monoclinic HfO2(010) between Mo(110) electrodes with 5.6 more O per nm², O atom (bonded to 1 Hf at 1.97 Å and 2 Mo at 2.03 to 2.09 Å; 3.4 Å from the defect's centre; 1.3 Å outside the electrode's outer plane) at Y on Hf's site (3.0 Å into the monoclinic HfO2(010) from the electrode's outer plane) in a stack / r2SCAN ΔSCF (remark: atoms' shifts narrowly missed their lab check; one small model of the interface; atoms move off their sites; the oxide's binding energies are probably too high) / O 1s CEBE (zero at EF, scale calibrated to one measured line) 530.86 eV
4H-SiC(0001), with one OH on each top Si atom, surface O atom (bonded to H and Si, and to Zr of the adsorbate; donating an H bond to O; 0.1 Å above the adsorbate-free surface's top heavy atom) beside intact adsorbed Zr(NMe2)4, coverage 1.02 per nm² / HSE06 ΔSCF on r2SCAN+rVV10 geometries (remark: its lab check passed, but had no case like this; an idealized termination; at best metastable, as a reacted form is lower) / O 1s core ionization energy (relative to the vacuum level of the surface with no adsorbate, calibrated using one experimental peak) 536.87 eV
hydroxylated hexagonal La2O3(0001), with 10.0 OH per nm², surface O atom (bonded to H and La, and to Al of the adsorbate; 0.2 Å above the adsorbate-free surface's top heavy atom) beside the adsorbed product of the step O-H* + O-AlMe2* → (O)2AlMe* + CH4 (earlier: AlMe3 monomer binds at O-H and loses Me as CH4), coverage 0.83 per nm² / r2SCAN ΔSCF on r2SCAN+rVV10 geometries (remark: its lab check passed, but had no case like this; one of several forms of this termination; the surface is metastable, as it has a lower form; the product may have lower forms; a little less sure, as it converged slowly) / O 1s core ionization energy (relative to the vacuum level of the surface with no adsorbate, calibrated using one experimental peak) 535.39 eV
(101)-oriented α-cristobalite SiO₂ with a single-silanol surface concentration of 4.9 × 10¹⁴ cm⁻², surface O atom (bonded to H and Si, and to Ni of the adsorbate; 0.3 Å below the adsorbate-free surface's top heavy atom) beside the adsorbed product of the step O-Ni(C5H5)* + H2S → O-Ni(SH)* + CpH (earlier: NiCp2 binds at O-H and loses Cp as CpH), coverage = 0.61/nm2 / HSE06 ΔSCF on r2SCAN+rVV10 geometries (remark: its lab check passed, but had no case like this; the product may have lower forms) / O 1s core ionization energy (relative to the vacuum level of the surface with no adsorbate, calibrated using one experimental peak) 539.86 eV / EB(O 1s) − EB(substrate O 1s) 1.91 eV
TiSi₂(001) (Strukturbericht C54, clean surface), O atom (bonded to Si and Ti of the surface) of reacted SOCl2 (split into S (on Si and Ti), O (on Si and Ti) and 2 × Cl (on Ti)), coverage = 0.64/nm2 / r2SCAN ΔSCF on r2SCAN+rVV10 geometries (remark: its lab check passed, but had no case like this; the thin slab distorts; the surface is metastable, as it has a lower form; other products may be lower) / BE(O 1s) relative to the Fermi edge with single-line experimental calibration 529.77 eV
hydroxylated monoclinic HfO₂ (-111) facet with 2.3 terminal OH and 2.3 μ-OH groups per nm², surface O atom (bonded to 2 Hf, and to C of the adsorbate; 0.9 Å below the adsorbate-free surface's top heavy atom) beside intact adsorbed CF2, coverage = 0.76/nm2 / PBEsol ΔSCF on r2SCAN+rVV10 geometries (remark: its lab check passed, but had no case like this; at best metastable, as a reacted form is lower; a bond of the surface opens) / O 1s core ionization energy (relative to the vacuum level of the surface with no adsorbate, calibrated using one experimental peak) 536.96 eV / EB(O 1s) − EB(substrate O 1s) 1.61 eV
hydroxylated wurtzite ZnO(0001) with a bridging OH density of 5.6 × 10¹⁴ cm⁻², surface O atom (bonded to H and Zn; accepting an H bond from O; 0.6 Å above the adsorbate-free surface's top heavy atom) beside intact adsorbed Si2H6, coverage = 0.92/nm2 / HSE06 ΔSCF on r2SCAN+rVV10 geometries (remark: its lab check passed, but had no case like this; the slab has an unscreened polarization field; the slab's own field lowers the top's lines by roughly 0.2 eV against the substrate's; at best metastable, as a reacted form is lower; a bond of the surface opens) / O 1s core ionization energy (relative to the vacuum level of the surface with no adsorbate, calibrated using one experimental peak) 534.23 eV / EB(O 1s) − EB(substrate O 1s) 1.11 eV
Al₂O₃(0001) (α phase, clean surface), surface O atom (bonded to 3 Al, and to Ti of the adsorbate; 0.1 Å below the adsorbate-free surface's top heavy atom; one of 3 alike) beside intact adsorbed Ti(OMe)4, coverage = 0.73/nm2 / PBEsol ΔSCF on r2SCAN+rVV10 geometries (remark: its lab check passed, but had no case like this) / O 1s core ionization energy (relative to the vacuum level of the surface with no adsorbate, calibrated using one experimental peak) 535.95 eV / EB(O 1s) − EB(substrate O 1s) 0.49 eV